Simulation summary

Crystal, Case, Method, Remark, Result
amorphous In-Ga-Zn oxide (In:Ga:Zn = 10:1:1), "O atom (bonded to 3 In; 3.64 Å from the defect) at interstitial H (charge -1; as H on metal; nearest metals Zn at 1.9 Å, Ga at 2.0 Å, In at 2.1 Å, In at 3.1 Å and In at 3.1 Å)", HSE06 on r²SCAN geometries, such values missed their lab check; a learned potential made the glass; usually not the lowest form at this charge, C_Q(¹⁷O) 4.07 MHz
amorphous In-Ga-Zn oxide (In:Ga:Zn = 2:1:3), "O atom (bonded to 2 In and 1 Ga; 3.51 Å from the defect) at an O vacancy with one H 3.6 Å away (charge -1; as H on metal; the missing O was bonded to 1 In, 2 Ga and 1 Zn; the metals nearest to the vacant site are Ga at 1.3 Å, In at 1.7 Å, Zn at 2.7 Å, Ga at 3.1 Å and Zn at 3.3 Å)", DFT-r2SCAN, "such values missed their lab check; a learned potential made the glass; metals trap two of the electrons, and in HSE06 such forms are almost never as stable as charge +1", C_Q(¹⁷O) 4.28 MHz; asymmetry parameter η of the electric field gradient tensor 0.51